Crystal & Symmetry & Method & Result \\
\hline
Rb2KCuO2 & Pnnm & DFT (r2SCAN) & EFG V_zz (Rb) 7.72 ×10²¹ V/m²; quadrupole asymmetry parameter for rubidium 0.82; abs(C_Q) for Rb 24.9 MHz; max. NQR freq. (Rb) 13.8 MHz; EFG V_zz (K) 6.65 ×10²¹ V/m²; quadrupole asymmetry parameter for potassium 0.31 \\
ScMgRh4Al2 & P4/mmm & DFT (r2SCAN) & EFG V_zz (Sc) -0.17 ×10²¹ V/m²; quadrupole asymmetry parameter for scandium 0.00; abs(C_Q) for Sc 0.880 MHz; max. NQR freq. (Sc) 0.189 MHz; EFG V_zz (Mg) 0.08 ×10²¹ V/m²; quadrupole asymmetry parameter for magnesium 0.00 \\
AgScUSe4 & Imma & r2SCAN+rVV10 shifted to the HSE06 gap & static refractive index n(0) 2.67; high-frequency dielectric constant 7.14; refractive index at a wavelength of 589 nm 2.99; Δn(λ → ∞) 0.143; birefringence Δn at 589 nm 0.599; E_onset (direct absorption, α = 1/μm) 1.77 eV \\
Hf5TaFe6 & Cmmm & DFT (r2SCAN) & maximum sphere-projected spin moment 1.20 μB \\